First-principles data

| Compound | Case | Functional | Remark | Result |
|---|---|---|---|---|
| non-crystalline Si3N4 with 4.3 surface NH2 and 4.3 surface NH per square nanometer | reaction [C5H8O2]H* + RuO4 → [C5H8O2]ORuO2(OH)* at a full inhibitor layer of pivalic acid (bound by tBuCOOH + NH2* → C5H9O2* + NH3; 3.4 per nm²), less one molecule per cell,, 1.16 nm² surface unit cell, gas-phase pressure of 10 Pa | transition-state theory on r2SCAN+rVV10 | not checked against measurements; an unconfirmed saddle; its edge-sharing tetrahedra may be unusually reactive; one patch of a glass that a learned potential made; the slab has a lower form; with estimated vibrations | Arrhenius activation energy of the reaction from the adsorbed state at 250 °C 1.16 eV; log10 of the pre-exponential factor for the reaction from the adsorbed state in s⁻¹ at 250 °C 11.7; log10 k_fwd (k_fwd in s⁻¹, adsorbed reactant) at 250 °C 0.6; log10 of the backward rate constant (s⁻¹) at 250 °C -5.4; log10 γ (γ = reaction probability per collision) at 250 °C -8.7 |
| a-Al2O3 (7.2 OH/nm²) | reaction O-H* + SiMe3(NEt2) → O-SiMe3* + HNEt2 (SiMe3(NEt2) = (diethylamino)trimethylsilane), 1.11 nm² surface unit cell, gas-phase pressure of 10 Pa | transition-state theory on r2SCAN+rVV10 | this method missed its lab check on sticking probabilities; one patch of a glass that a learned potential made; the slab has a lower form | Arrhenius activation energy of the reaction from the adsorbed state at 250 °C 0.96 eV; log10 of the pre-exponential factor for the reaction from the adsorbed state in s⁻¹ at 250 °C 11.1; log10 k_fwd (k_fwd in s⁻¹, adsorbed reactant) at 250 °C 1.8; log10 of the backward rate constant (s⁻¹) at 250 °C -2.4; log10 γ (γ = reaction probability per collision) at 250 °C -7.4 |
| methylated amorphous SiO2 with 2.8 Si-CH3/nm² and 1.4 OH/nm² (model of SiOCH) | reaction C3H9Si* + NH3 → C3H11NSi + H* at a full inhibitor layer of (dimethylamino)trimethylsilane (bound by SiMe3(NMe2) + H* → SiC3H9* + C2H7N; 0.7 per nm²), 1.45 nm² surface unit cell, gas-phase pressure of 10 Pa | transition-state theory on r2SCAN+rVV10 | this method missed its lab check on layers' densities and losses; one patch of a glass that a learned potential made; the slab may have a lower form | Arrhenius activation energy of the reaction from the adsorbed state at 250 °C 1.40 eV; log10 of the pre-exponential factor for the reaction from the adsorbed state in s⁻¹ at 250 °C 9.8; log10 k_fwd (k_fwd in s⁻¹, adsorbed reactant) at 250 °C -3.6; log10 of the backward rate constant (s⁻¹) at 250 °C 2.9; activation energy from the local Arrhenius slope for gaseous product desorption at 250 °C 0.76 eV; log10(A_des / s⁻¹) for the gaseous product at 250 °C 17.9 |
| a-HfO2 (6.7 OH/nm²) | reaction O-H* + Hf(MeCp)2Me(OMe) → O-Hf(MeCp)2Me* + MeOH (Hf(MeCp)2Me(OMe) = methoxo(methyl)bis(methylcyclopentadienyl)hafnium) at a full inhibitor layer of bis(dimethylamino)dimethylsilane (bound by SiMe2(NMe2)2 + H* → SiC4H12N* + C2H7N; 1.7 per nm²), 1.19 nm² surface unit cell, gas-phase pressure of 10 Pa | transition-state theory on ωB97M-V//r2SCAN+rVV10 | not checked against measurements; a surface atom is drawn up, over an unknown barrier; from a constrained structure, not a true saddle; one patch of a glass that a learned potential made; with estimated vibrations | Arrhenius activation energy of the reaction from the adsorbed state at 250 °C 1.81 eV; log10 k_fwd (k_fwd in s⁻¹, adsorbed reactant) at 250 °C -6.6; log10 γ (γ = reaction probability per collision) at 250 °C -19.8 |
| clean ruthenium (0001) surface | reaction Ru(dmpd)2 → C14H21Ru* + H* (by C-H scission; Ru(dmpd)2 = bis(2,4-dimethylpentadienyl)ruthenium) at a full inhibitor layer of acetylacetone (enol) (bound by Hacac → C5H7O2* + ½ H2; 2.5 per nm²), less one molecule per cell,, 1.57 nm² surface unit cell, gas-phase pressure of 10 Pa | transition-state theory on r2SCAN+rVV10 | not checked against measurements; with estimated vibrations | Arrhenius activation energy of the reaction from the adsorbed state at 250 °C 0.43 eV; log10 of the pre-exponential factor for the reaction from the adsorbed state in s⁻¹ at 250 °C 12.3; log10 k_fwd (k_fwd in s⁻¹, adsorbed reactant) at 250 °C 8.2; log10 of the backward rate constant (s⁻¹) at 250 °C 6.7; log10 γ (γ = reaction probability per collision) at 250 °C -1.3 |
| clean copper (111) surface | reaction [C6H6N]* + Hf(MeCp)2Me(OMe) → Me* + [C6H6N]Hf(MeCp)2(OMe) (Hf(MeCp)2Me(OMe) = methoxo(methyl)bis(methylcyclopentadienyl)hafnium) at a full inhibitor layer of aniline (bound by aniline → C6H6N* + ½ H2; 5.4 per nm²), 1.48 nm² surface unit cell, gas-phase pressure of 10 Pa | transition-state theory on r2SCAN+rVV10 | not checked against measurements; a surface atom is drawn up, over an unknown barrier; an inhibitor lifts off the surface, over an unknown barrier; from a constrained structure, not a true saddle; its electronic state is in doubt; with estimated vibrations | Arrhenius activation energy of the reaction from the adsorbed state at 250 °C 2.94 eV; log10 of the pre-exponential factor for the reaction from the adsorbed state in s⁻¹ at 250 °C 11.6; log10 k_fwd (k_fwd in s⁻¹, adsorbed reactant) at 250 °C -16.7; log10 γ (γ = reaction probability per collision) at 250 °C -30.7 |
| clean tungsten (110) surface | reaction Mo(PhEt)2 → C16H19Mo* + H* (by C-H scission; Mo(PhEt)2 = bis(ethylbenzene)molybdenum) at a full inhibitor layer of butanethiol (bound by BuSH → C4H9* + S* + ½ H2; 2.7 per nm²), less one molecule per cell,, 1.48 nm² surface unit cell, gas-phase pressure of 10 Pa | transition-state theory on optB88-vdW//r2SCAN+rVV10 | not checked against measurements; with estimated vibrations | Arrhenius activation energy of the reaction from the adsorbed state at 250 °C 0.12 eV; log10 k_fwd (k_fwd in s⁻¹, adsorbed reactant) at 250 °C 10.5; log10 of the backward rate constant (s⁻¹) at 250 °C 4.7 |
| bare Mo(110) | reaction Ru(EtCp)2 → C14H17Ru* + H* (by C-H scission; Ru(EtCp)2 = bis(ethylcyclopentadienyl)ruthenium) at a full inhibitor layer of acetic acid (bound by AcOH → C2H3O* + O* + ½ H2; 3.9 per nm²), 1.54 nm² cell, gas at 10 Pa | transition-state theory on rev-vdW-DF2//r2SCAN+rVV10 | not checked against measurements; with estimated vibrations | Arrhenius activation energy of the reaction from the adsorbed state at 250 °C 1.47 eV; log10 k_fwd (k_fwd in s⁻¹, adsorbed reactant) at 250 °C -1.2; log10 of the backward rate constant (s⁻¹) at 250 °C 4.7; log10 γ (γ = reaction probability per collision) at 250 °C -12.1 |